First-principles data

Compound	Symmetry	Functional	Cohesive energy [eV/atom]
AlCa2SbO6	C2/m, No. 12	AFQMC	5.445